Simulation summary

## amorphous SiO2 surface bearing 4.1 OH groups per nm², reaction O-H* + SiH3(NMe2) → O-SiH3* + HNMe2 (first ligand exchange), 1.45 nm² cell
RPBE//r2SCAN+rVV10 results
remark: not checked against measurements; one patch of a glass that a learned potential made
adsorption energy before reaction (negative if bound): -0.21 eV
reaction energy (from the separated reactants to the separated products): -0.51 eV
reaction energy (from the separated reactants to the separated products, at the best site found): -0.52 eV
reaction energy (from the separated reactants to the adsorbed products, before desorption): -0.41 eV
desorption energy of the gaseous product: -0.10 eV

## dimer-reconstructed Si(100)-(2×1) surface with each dimer atom capped by one Cl, etch step (*Ge)2SiCl2 + Cl2(g) → (*Ge)SiCl3 + *GeCl (Cl2 breaking the Si-Ge back bond; once the site has reacted with 1 Cl2; Ge in place of two of the site's Si neighbours), 1.18 nm² cell
r2SCAN+rVV10 results
remark: not checked against measurements; includes the strain of a crowded layer
adsorption energy before reaction (negative if bound): -0.17 eV
reaction energy (from the separated reactants to the product): -2.59 eV